Compound  Functional  Remark  Result
amorphous Ga15Ge20Se65  r2SCAN+rVV10  a learned potential made the glass  density ρ 4.40 g cm⁻³
amorphous 92.5SiO2–7.5Y2O3 (mol%)  r2SCAN+rVV10  a learned potential made the glass  density ρ 2.705 g cm⁻³; Young's modulus 72.688 GPa; mean coordination of the cations 4.271; mean bond distance 1.750 angstrom; E_form -3.069 eV per atom
amorphous 62.8HfO2–30.9TiO2–6.4Y2O3 (mol%)  r2SCAN+rVV10  a learned potential made the glass  density ρ 7.54 g cm⁻³
amorphous 29.9La2O3–48.1HfO2–22.1ZrO2 (mol%)  r2SCAN+rVV10  a learned potential made the glass  density ρ 7.27 g cm⁻³
amorphous 74.3ZnO–12In2O3–7.8Ga2O3–6SnO2 (mol%)  r2SCAN+rVV10  a learned potential made the glass  density ρ 5.93 g cm⁻³
amorphous 44.3Ta2O5–47.3PbO–8.4Al2O3 (mol%)  r2SCAN+rVV10  a learned potential made the glass  density ρ 7.59 g cm⁻³
amorphous 41.8Al2O3–38.3SiO2–19.9TiO2 (mol%)  r2SCAN+rVV10  a learned potential made the glass  density ρ 2.945 g cm⁻³; Young's modulus 111.195 GPa; mean coordination of the cations 4.462; mean bond distance 1.780 angstrom; E_form -3.117 eV per atom
Fe75.8B22Nb2Ag0.2 glass  r²SCAN  a learned potential made the glass  density ρ 7.36 g cm⁻³
amorphous Si0.51Y0.39Ti0.1O0.96N0.564  a learned potential  -  density ρ 3.898 g cm⁻³; number density n 76.910 atoms/nm³; average cation CN 5.122
Fe67P18B15 glass  r²SCAN  a learned potential made the glass  density ρ 6.87 g cm⁻³
amorphous Zr0.73Hf0.27O0.819N0.787  r2SCAN+rVV10  a learned potential made the glass  density ρ 6.732 g cm⁻³; Young's modulus 145.068 GPa; mean coordination of the cations 5.948; mean bond distance 2.151 angstrom; E_form -2.660 eV per atom
amorphous Hf87Si13 oxynitride with 7% N  r2SCAN+rVV10  a learned potential made the glass  density ρ 8.72 g cm⁻³